Au₂MgSiSe₄ [I4̄2m] by mBEEF -> mean atomic volume 24.4 Å^3/atom
AgPt₂Ru₃ [Cm], under biaxial strain of -0.5% in the (001) plane by PET-OMAD-S (machine-learned potential) -> elastic strain energy 1.055 meV atom⁻¹, half-trace of the in-plane stress tensor (compression negative) -2.400 GPa
ordered Sn₀.₂₅Si₀.₇₅SbS [P1] by PET-OMat-S+D3(BJ) (machine-learned potential) -> GH 12.71 GPa, E_VRH 31.88 GPa, ν (Hill average) 0.254
ordered CsZnSb₀.₅P₀.₅ [P6̄m2], at the lattice parameters of Cs₂Zn₂AsP by DFT-r2SCAN -> mean distance to the closest neighbouring atom 2.844 Å, mean distance d_avg of the 3 nearest atoms from the Sb site 2.410 Å